At the PBEsol+DMFT level, Mn<sub>8</sub>CrVTa<sub>6</sub> (#139) shows a maximum dynamically screened moment of a d shell in the paramagnetic state of 0.467 Bohr magnetons, a largest instantaneous d-shell magnetic moment of 2.106 Bohr magnetons and a ratio of the quasiparticle effective mass to the band mass of 1.297.

At the LDA level, PdPtSi2 (P4mm) (remark: without LO-TO splitting) shows a maximum zone-center phonon frequency (no LO-TO splitting) of 379 cm⁻¹.

According to PBEsol, CuAg<sub>2</sub>SiS<sub>2</sub>Se<sub>2</sub> (#5) has a ΔH<sub>f</sub> of -0.27 eV per atom.

At the r²SCAN level, Hf2SSeTe2 (Pmm2) shows a unit-cell edge length a of 3.824 Å, a lattice parameter b of 12.23 Å, a unit-cell parameter c of 7.469 Å, a mass density of 6.877 g/cm^3, an average nearest-neighbor distance ⟨d<sub>NN</sub>⟩ of 2.621 Å and a minimum first-shell distance around Se of 2.514 Å.

At the PBEsol level, SnGe<sub>4</sub>Te<sub>5</sub> (#8) (uniaxially strained by -1% along [100]) shows a volume of 27.0 A^3/atom.

At the HSE06 level, Cd<sub>2</sub>Hg<sub>3</sub>S<sub>5</sub> (#160) (in the Hg<sub>3</sub>Zn<sub>2</sub>S<sub>5</sub> lattice) shows a computed VBM–CBM gap of 1.05 eV.

At the r²SCAN+D3(BJ) level, BaSbTe<sub>2</sub>F (#14) shows a mass density of 5.557 g/cm^3, an average nearest-neighbor distance ⟨d<sub>NN</sub>⟩ of 2.739 Å, a unit-cell edge length a of 15.58 Å, a lattice parameter b of 6.378 Å, a unit-cell parameter c of 6.418 Å and a β (conventional cell) of 91.65 °.

At the PBEsol level, Ni<sub>4</sub>Au<sub>2</sub>Pt (#65) shows a mass density of 14.60 g/cm^3, an average nearest-neighbor distance ⟨d<sub>NN</sub>⟩ of 2.531 Å, a unit-cell edge length a of 3.446 Å, a lattice parameter b of 20.39 Å, a unit-cell parameter c of 2.667 Å and an average distance from the Ni site to its first coordination shell of 2.574 Å.